We ran r2SCAN on interstitial H at the Σ5 (310)[001] symmetric tilt grain boundary in diamond-cubic Si (charge 0, one solute atom per 0.94 nm²) (remark: not checked against measurements) and found that its segregation energy from an interstitial site in bulk Si (negative if bound) (most stable site) is -0.52 eV.
When silicon substituting for hafnium in o-HfO₂ (Pca2₁, #29) (net spin 0 μB at charge 0 and 1 μB at charge -1, in a metastable form at charge 0) is calculated with HSE06 (remark: from an extrapolated curve; such values missed their lab check), the relaxation energy (charge -1, from the geometry of charge 0) is 1.63 eV and the Huang Rhys factor (charge -1, from the geometry of charge 0) is 56.
When a C atom (in C4H10AlO; bonded to 3 H and C; one of 2 alike) of the adsorbed product of the step O-H* + AlMe2(OiPr) → O-AlMe(OiPr)* + CH4 on hydroxylated hexagonal La2O3(0001), with 10.0 OH per nm² (coverage 0.83 per nm²) is calculated with HSE06 ΔSCF on r²SCAN+rVV10 geometries (remark: its lab check passed, but had no case like this; one of several forms of this termination; the surface is metastable, as it has a lower form; the product may have lower forms; a little less sure, as it converged slowly), the core-level C 1s binding energy (from the vacuum level of the adsorbate-free surface, calibrated to one measured line) is 289.02 eV.
We ran r²SCAN+rVV10//rev-vdW-DF2 on the decomposition of Si₃H₈* to SiH₃SiH₂* + SiH₃* on amidinate-covered Co/Si-terminated CoSi(100) at 1.3 iPr-amd/nm² (1.56 nm² cell, iPr-amd: N,N'-diisopropylacetamidinate) (remark: the same calculation in rev-vdW-DF2 missed its lab check on clean surfaces' barriers; the slab's lower magnetic state isn't used) and found that its reverse activation barrier from the separately adsorbed products is 1.42 eV and its energy of the transition state relative to the gas-phase reactant is -3.25 eV.
We ran ωB97M-V/SMD//B3LYP-D4 on the aqueous cleavage of the Si-H bond of Si(OSiH3)2(SiH3)-H (a cluster model of silicon's native oxide) by F⁻ with NH4⁺ (3 further explicit waters, etchant at 1 mol/L, its parts already together, associative path) (remark: this method missed its lab check; the change with temperature is unreliable) and found that its Gibbs energy barrier at 80 °C (largest rise from the reactants or any minimum reached first) is 73.4 kJ/mol and its log10 of the Eyring rate per bond in s⁻¹ (80 °C, 1 mol/L of preassociated etchant) is 2.0.
We ran RPBE//r²SCAN+rVV10 on the reaction SiH2Cl2(g) → SiH2Cl* + Cl* (dissociative adsorption; SiH2Cl goes to the N atom and Cl to the Al atom) at two bonded surface atoms (bare Al and bare N) on clean AlN(10-10) (1.23 nm² cell) (remark: not checked against measurements; the path is probably at a poor site) and found that its reaction energy (from the separated reactants to the product) is -2.34 eV.
We ran r2SCAN on Ti on Si's site next to interstitial N in 4H-SiC (P63mc) (4H polytype, charge -1, on the Si site with 4 C at 1.88 to 1.89 Å and the C site with 4 Si at 1.88 to 1.90 Å, atom: C with 1 N at 1.38 Å, 2 Si at 1.79 Å and 1 Ti at 2.06 Å, 1.4 Å from the defect) and found that its Bader charge of C (ground state) is -1.31 e and its change in the Bader charge of C (from the perfect crystal) is 1.42 e.
When the gas-phase ligand exchange MoO2(C2H5)Cl + Zn(C2H5)2 → MoO2(C2H5)2 + Zn(C2H5)Cl is calculated with ωB97M-V on a saddle from the learned potential OrbMol-v2 (remark: not checked against measurements; DFT didn't confirm this saddle), the transition-state electronic energy relative to the separated reactants (singlet path) is -24.2 kJ/mol.
We ran PBEsol on Ga₂SeTe₂ quintuple layer of α-In₂Se₃ type (Te-Ga-Te-Ga-Se from the top) (the polar form is the one with its fourfold metal below, in the reversed form with its fourfold metal above, on the polar form's lattice) (remark: not checked against measurements) and found that its valence band maximum relative to the vacuum above is -4.115 eV and its conduction band minimum relative to the vacuum above is -3.879 eV.
We ran PBE0-D3(BJ)//ωB97X-D3(BJ) on the gas-phase protolysis BBrI2 + HI → BI3 + HBr (remark: the same calculation in ωB97M-V missed its lab check on activation energies) and found that its activation enthalpy at 298 K (from separated reactants, singlet path) is 67.7 kJ/mol.
We ran rev-vdW-DF2 on the reaction SiH3Cl* → SiH2Cl* + H* on Si-terminated IrSi(011) (axes b < a < c) precovered with 2.5 CH2CHCH2 per nm² (1.57 nm² cell) (remark: this method missed its lab check on clean surfaces' barriers; the layer rearranges into a higher form than its reference, and a lower one may exist; DFT didn't follow the whole path) and found that its activation barrier from the adsorbed reactant is 0.35 eV, its reverse activation barrier from the separately adsorbed products is 2.45 eV, its energy of the transition state relative to the gas-phase reactant is 0.04 eV and its energy of the transition state less that on the clean surface, both relative to the gas is 0.44 eV.
We ran r2SCAN on Co substituting for Al at the Σ9 (221)[1-10] symmetric tilt grain boundary in CsCl-type NiAl (most stable site, one solute atom per 0.74 nm²) and found that its shortest Co-Ni distance from the solute is 2.32 Å, its shortest Co-Al distance from the solute is 2.48 Å, its Bader charge of the Co solute is -0.18 e, its Hirshfeld magnetic moment of the Co solute is 1.87 μB and its Voronoi volume of the Co solute is 12.4 Å³.
When gaseous RuH(hfac)(CO)2 (name: dicarbonyl(hexafluoroacetylacetonato)hydridoruthenium) is calculated with ωB97M-V without VV10//ωB97X-D3(BJ) (remark: not checked against measurements), the mean static electronic polarizability is 20.9 Å³.
When Mg in place of one Mo atom 0.7 Å below the Mo(111) surface is calculated with BEEF-vdW on rescaled rev-vdW-DF2 geometries (remark: the same calculation in rev-vdW-DF2 missed its lab check on pure metals), the substitution energy (Mg taken from solid Mg, Mo returned to solid Mo) is 0.51 eV and the segregation energy (from the like site 5.2 Å deep, negative if this site is favored) is -0.76 eV.
When tantalum substituting for gallium in wurtzite GaN (charge +1, spin 1/2, about Cs symmetry, nucleus: Ga with 4 N at 1.94 to 1.98 Å, 3.31 Å from the atom with the most spin) is calculated with DD-PBE0 on HSE06 geometries (remark: the isotropic part lacks core polarization), the isotropic ⁶⁹Ga hyperfine coupling a is 139 MHz and the axial ⁶⁹Ga hyperfine coupling b (A∥ = a + 2b) is 5.93 MHz.
We ran r2SCAN on chlorine substituting for sulfur complexed with a missing molybdenum atom in 2H-MoS₂ (P6₃/mmc, #194) (2H polytype, at the measured lattice, charge -3) (remark: such values missed their lab check, which had only other elements) and found that its initial-state S 2p binding-energy shift from the perfect crystal (mean over 2 atoms 3.5 Å from the defect's centre) is -2.15 eV, its initial-state S 2p binding-energy shift from the perfect crystal (mean over 2 atoms 4.0 Å from the defect's centre) is -0.94 eV and its initial-state Mo 3d binding-energy shift from the perfect crystal (mean over 2 atoms 4.1 Å from the defect's centre) is -1.19 eV.
When a Zn atom (bonded to 4 O at 1.94 to 2.02 Å) in amorphous indium gallium zinc oxide with an atomic ratio of In:Ga:Zn = 1:2:1 (defect-free, quenched sample 8) is calculated with LAK on r²SCAN geometries (remark: such values missed their lab check; a learned potential made the glass), the quadrupole coupling C_Q of ⁶⁷Zn is 15.7 MHz.
We ran binary-encounter-Bethe (BEB) theory on G0W0 levels//ωB97X-D3(BJ) on gaseous SnHEt2 (name: diethylhydridotin) (remark: not checked against measurements) and found that its electron-impact ionization rate coefficient (Maxwellian electrons, kT = 2 eV) is 8.2e-16 m³/s, its electron-impact ionization rate coefficient (Maxwellian electrons, kT = 3 eV) is 5.3e-15 m³/s, its electron-impact ionization rate coefficient (Maxwellian electrons, kT = 5 eV) is 2.9e-14 m³/s and its electron-impact ionization rate coefficient (Maxwellian electrons, kT = 10 eV) is 1.4e-13 m³/s.
We ran r2SCAN on Th diffusion along the Σ3(111)[1-10] symmetric tilt GB in fcc Ir (remark: this method missed its lab check) and found that its activation energy including any defect formation (along [1-10]) is 2.71 eV, its activation energy including any defect formation (along [11-2]) is 2.71 eV, its activation energy in the easiest direction minus the bulk's is -0.29 eV and its activation energy in the easiest direction minus the bulk's, plus the segregation energy is -0.50 eV.
When Lu-doped polar orthorhombic HfO₂ (Pca2₁) with Lu on 6.25% of cation sites and charge-compensating vacancies on 1.56% of O sites ((111) film at 0% biaxial strain, one quasi-random Hf30Lu2O63 cell, uniform polarization reversal with oxygen crossing the cation planes, through Pbcm) is calculated with r²SCAN+rVV10, the mean travel of the anions relative to the cations is 0.701 Å and the effective charge of an anion over its travel is -2.03 e.
We ran LAK ΔSCF on r²SCAN geometries on a Ga atom (neighbours O at 1.82, 1.85, 1.90 and 1.90 Å; nearest metal Ga at 3.11 Å; 2.47 Å from the defect) at interstitial H (charge +1; as a hydroxyl; nearest metals Ga at 2.3 Å, Ga at 2.5 Å, Ga at 2.6 Å, Ga at 3.0 Å and Ga at 3.2 Å) in indium gallium oxide (amorphous, 1 In per 5 Ga) (remark: not checked against measurements; a learned potential made the glass; without the cell's charged background, about 0.2 eV higher per unit of positive charge) and found that its core-level Ga 2p binding-energy shift (relative to its element's mean in the defect-free film) is 0.32 eV.
We ran B3LYP-D4/C-PCM on the saddle point for breaking the Zr-O bond of the ZrF₃-OZr(OH)₃ cluster (ZrO₂ model) by the OH⁻ anion in water (3 further explicit waters, etchant at 1 mol/L, hydrolysis; at this point: Zr-O breaks) and found that its magnitude of the imaginary frequency is 70 cm-1.
We ran LAK on r²SCAN geometries on a Zn atom (bonded to 4 O; 3.79 Å from the defect) at interstitial H (charge -1; as a hydroxyl; nearest metals Zn at 2.0 Å, Zn at 2.3 Å, Zn at 2.5 Å, Zn at 2.5 Å and Zn at 2.8 Å) in indium zinc oxide (amorphous, 1 In per 5 Zn) (remark: such values missed their lab check; a learned potential made the glass; it may ionize in a larger cell; metals trap two of the electrons, and in HSE06 such forms are almost never as stable as charge +1) and found that its quadrupole coupling C_Q of ⁶⁷Zn is 24.5 MHz.
When HfO₂ in the tetragonal P42/nmc phase with 6.25% silicon and 6.25% titanium substitution on the cation sublattice (stress-free, one quasi-random Hf28Si2Ti2O64 cell) is calculated with r2SCAN (remark: not checked against measurements; the tetragonal cell is distorted, and is tetragonal only on average; the cell is held, and may deform if free), the mean optical permittivity is 4.72.
When a Si atom (in SiH3; bonded to 3 H, and to Ge of the surface) of the adsorbed product of the step SiH3(NiPr2) → SiH3* + NiPr2* on clean Ge(100)-p(2×2) surface with asymmetric dimers (coverage 0.78 per nm²) is calculated with HSE06 ΔSCF on r²SCAN+rVV10 geometries (remark: not checked against measurements; the product may have lower forms), the core-level Si 2p3/2 binding-energy shift (relative to Si bonded to 3 H and N in gaseous SiH3(NiPr2)) is -1.73 eV.
We ran HISS on interstitial C near the interface of SiO2 on the polar faces of 4H-SiC (model 3) (0.9 Å into the amorphous SiO2 from interface 1, the Si face, (0001), of 4H-SiC against SiO2, bonded to 1 C + 1 H at charge +2, bonded to 1 C + 1 H + 1 Si at charge -2) (remark: one site in one model; the defect moves or rebonds away from this site; the same calculation in HSE06 missed its lab check) and found that its effective correlation energy U (charge +1) is 0.72 eV, its effective correlation energy U (charge 0) is 2.59 eV and its effective correlation energy U (charge -1) is 0.51 eV.
When arsenic substituting for phosphorus in cubic Ga₃AlP₄ (P-43m, #215) (an ordered alloy, with the pure elements as reservoirs) is calculated with r²SCAN with HSE06 band edges (remark: not checked against measurements), the formation energy with Fermi level in mid gap is 0.22 eV and the most stable charge with Fermi level in mid gap is 0.00 e.
When wurtzite CdSe (P6₃mc) in which 1.39% of the Se sites hold I, a dopant density of 2.4×10²⁰ cm⁻³ (periodic array of neutral dopants, at the undoped r2SCAN+rVV10 lattice, no spin-orbit coupling) is calculated with r2SCAN (remark: the same calculation in HSE06 missed its lab check), the optical effective mass along c (undoped host with as many electrons in rigid bands) is 0.243 m_e and the optical effective mass perpendicular to c (undoped host with as many electrons in rigid bands) is 0.270 m_e.
When the adsorbed product of the step O-SiH2(SiH3)* + O3 → O-SiH(SiH3)(OOOH)* (earlier: Si3H8 binds at O-H and loses SiH3 as SiH4) on low-cristobalite SiO₂ (101) facet terminated by single silanols at 4.9/nm² (coverage 0.61 per nm²) is calculated with r²SCAN on r²SCAN+rVV10 geometries (remark: the product may have lower forms), the shift of the vacuum level by the adsorbate (relative to the adsorbate-free surface) is 0.06 eV.
We ran r²SCAN+rVV10 on BF₃ on fluorinated bixbyite In₂O₃(111) (3.4 bridging F/nm²) (coverage 0.56 per nm², intact) and found that its deformation energy of the surface is 0.63 eV, its deformation energy of the adsorbate is 2.02 eV, its interaction energy of the deformed adsorbate and surface is -4.53 eV, its nonlocal dispersion term of the adsorption energy is -0.25 eV, its zero-point energy change on adsorption is 0.03 eV and its highest harmonic wavenumber of the adsorbate is 1194 cm-1.
We ran HSE06 on polar orthorhombic (Pca21) HfO₂ with Sr on 6.25% of the cation sites and W on 6.25% of the cation sites (stress-free, one quasi-random Hf28Sr2W2O64 cell) (remark: not checked against measurements) and found that its Hill bulk modulus is 177 GPa and its Hill shear modulus is 99 GPa.
We ran r²SCAN+rVV10//rev-vdW-DF2 on surface-bound NO on the mixed Al/Ru-terminated (110) plane of RuAl (1.01 nm² cell) (remark: not checked against measurements; the slab's lower magnetic state isn't used) and found that its mean adsorption energy per adsorbate (negative if bound) (13.8 per nm²) is -2.00 eV.